Simulation summary

Within DFT (r2SCAN), Fe2 Ir1 Ni1 Pt1 in #8 is found to have a ρ of 14.09 g/cc, an energy relative to competing phases of 109 meV per atom, a cohesive energy per atom of 5.49 eV atom⁻¹ and an electronic DOS g(E$_{F}$) of 0.65 per eV per atom.
Within DFT (r2SCAN), Co1 Nb2 V1 in #187 is found to have a ρ of 8.10 g/cc, a cohesive energy per atom of 5.58 eV atom⁻¹ and an electronic DOS g(E$_{F}$) of 0.883 per eV per atom.
Within r2SCAN+rVV10, Bi1 K1 S2 in #166 is found to have a ρ of 4.83 g/cc, an energy relative to competing phases of -74 meV per atom and a cohesive energy per atom of 3.36 eV atom⁻¹.
Al1 Na1 Si1 in #129 was studied in r2SCAN+rVV10, where its ρ equals 2.12 g/cc, its energy relative to competing phases equals -100 meV per atom, its cohesive energy per atom equals 3.37 eV atom⁻¹ and its electronic DOS g(E$_{F}$) equals 0.12 per eV per atom.
Within DFT (r2SCAN), Tl2HfCl6 in Fm-3m is found to have a ρ of 5.24 g/cc, an energy relative to competing phases of -91 meV per atom and a cohesive energy per atom of 3.82 eV atom⁻¹. As measured, it has a density of 5.25 g/cm³.
LiZn2InSe4 in P-42m was studied in DFT (r2SCAN), where its ρ equals 4.88 g/cc, its energy relative to competing phases equals 10 meV per atom and its cohesive energy per atom equals 3.07 eV atom⁻¹.
Be1 Li1 N1 in #62 was studied in r2SCAN+rVV10, where its ρ equals 1.93 g/cc, its energy relative to competing phases equals 38 meV per atom and its cohesive energy per atom equals 4.42 eV atom⁻¹.
NiPd3 in Pm-3m was studied in DFT (r2SCAN), where its ρ equals 11.20 g/cc, its cohesive energy per atom equals 4.21 eV atom⁻¹ and its electronic DOS g(E$_{F}$) equals 1.29 per eV per atom.
Within DFT (r2SCAN), Mg1 Pb3 Rh2 Th3 in #186 (spin polarisation off) is found to have a ρ of 10.71 g/cc, a cohesive energy per atom of 4.92 eV atom⁻¹ and an electronic DOS g(E$_{F}$) of 0.06 per eV per atom.
Within DFT (r2SCAN), Al2 As2 K2 O7 in #164 is found to have a ρ of 3.13 g/cc and a cohesive energy per atom of 4.89 eV atom⁻¹.
Te1 Zn1 in #136 was studied in r2SCAN+rVV10, where its ρ equals 5.42 g/cc and its cohesive energy per atom equals 2.56 eV atom⁻¹. Measurements on Te1 Zn1 (F-43m) find a density of 5.7 g/cm³ (300 K) and a cohesive energy of 2.25 eV per atom (298 K).
Mn1 O6 Sr2 Tc1 in #225 was studied in DFT (r2SCAN), where its ρ equals 6.05 g/cc, its cohesive energy per atom equals 5.52 eV atom⁻¹ and its electronic DOS g(E$_{F}$) equals 0.161 per eV per atom.
Within r2SCAN+U, F12 K3 Mn4 in #123 is found to have a ρ of 3.38 g/cc, an energy relative to competing phases of 0 meV per atom and an electronic DOS g(E$_{F}$) of 0.15 per eV per atom.
Cr1 O4 Sn1 in #109 was studied in r2SCAN+U, where its ρ equals 6.01 g/cc and its energy relative to competing phases equals 86 meV per atom.
Within DFT (r2SCAN), La1 Na1 Sb1 in #129 is found to have a ρ of 5.17 g/cc, an energy relative to competing phases of 79 meV per atom, a cohesive energy per atom of 3.46 eV atom⁻¹ and an electronic DOS g(E$_{F}$) of 0.45 per eV per atom.
Ag1 Al1 In3 Pt1 in #129 was studied in DFT (r2SCAN), where its ρ equals 8.68 g/cc, its energy relative to competing phases equals 36 meV per atom, its cohesive energy per atom equals 3.62 eV atom⁻¹ and its electronic DOS g(E$_{F}$) equals 0.34 per eV per atom.
Within DFT (r2SCAN), Al7 Ca4 Sr3 in #166 is found to have a ρ of 2.61 g/cc, a cohesive energy per atom of 3.02 eV atom⁻¹ and an electronic DOS g(E$_{F}$) of 0.62 per eV per atom.
Within DFT (r2SCAN), Ag3 In1 O8 P2 in #12 is found to have a ρ of 5.90 g/cc, an energy relative to competing phases of 5 meV per atom and a cohesive energy per atom of 4.56 eV atom⁻¹.
C1 I1 Sc2 in #194 was studied in DFT (r2SCAN), where its ρ equals 5.03 g/cc, its cohesive energy per atom equals 5.13 eV atom⁻¹ and its electronic DOS g(E$_{F}$) equals 0.65 per eV per atom.
Within r2SCAN+rVV10, CsAg3Te2 in P-1 (no spin) is found to have a ρ of 6.70 g/cc and a cohesive energy per atom of 3.03 eV atom⁻¹.
Gd4Ni3Os3Ga2 in C2/m was studied in DFT (r2SCAN), where its ρ equals 12.26 g/cc, its energy relative to competing phases equals 70 meV per atom, its cohesive energy per atom equals 5.39 eV atom⁻¹ and its electronic DOS g(E$_{F}$) equals 0.59 per eV per atom.
NbH in Cccm was studied in DFT (r2SCAN), where its ρ equals 7.51 g/cc, its cohesive energy per atom equals 4.66 eV atom⁻¹ and its electronic DOS g(E$_{F}$) equals 0.25 per eV per atom. Experiment gives NbH (phase not stated) a density of 7.6 g/cm³.
Within DFT (r2SCAN), Cu1 Eu1 Ni4 in #191 is found to have a ρ of 8.96 g/cc, an energy relative to competing phases of 0 meV per atom, a cohesive energy per atom of 4.24 eV atom⁻¹ and an electronic DOS g(E$_{F}$) of 1.06 per eV per atom.
Within DFT (PBE), Ta2FeB2 in P4/mbm is found to have a ρ of 12.88 g/cc, an energy relative to competing phases of 18 meV per atom, a cohesive energy per atom of 7.43 eV atom⁻¹ and an electronic DOS g(E$_{F}$) of 0.39 per eV per atom.
Within DFT (PBE), CsRbCuP in Amm2 is found to have a ρ of 4.02 g/cc, an energy relative to competing phases of 7 meV per atom and a cohesive energy per atom of 2.41 eV atom⁻¹.
Cs1 Hg1 Pt1 Rb1 in #216 was studied in DFT (r2SCAN), where its ρ equals 7.22 g/cc and its cohesive energy per atom equals 1.93 eV atom⁻¹.
Within r2SCAN+U, As2 Ba1 Ni2 O8 in #148 is found to have a ρ of 5.26 g/cc.
BaBiO2Br in I41/amd was studied in r2SCAN+rVV10, where its ρ equals 6.60 g/cc, its energy relative to competing phases equals 34 meV per atom and its cohesive energy per atom equals 4.55 eV atom⁻¹.
Within DFT (r2SCAN), Al2 O4 Sr1 in #82 is found to have a ρ of 3.34 g/cc, an energy relative to competing phases of 62 meV per atom and a cohesive energy per atom of 6.17 eV atom⁻¹.
Within DFT (r2SCAN), Ba1 Ca1 Cu1 Mn1 O5 in #129 is found to have a ρ of 5.62 g/cc and a cohesive energy per atom of 5.10 eV atom⁻¹.
Within DFT (r2SCAN), As1 Fe1 Li1 in #62 is found to have a ρ of 5.03 g/cc, an energy relative to competing phases of 58 meV per atom, a cohesive energy per atom of 3.47 eV atom⁻¹ and an electronic DOS g(E$_{F}$) of 0.33 per eV per atom.
Within DFT (r2SCAN), As1 Cu1 Mn1 S1 in #63 is found to have a ρ of 4.81 g/cc, an energy relative to competing phases of 204 meV per atom and a cohesive energy per atom of 3.59 eV atom⁻¹.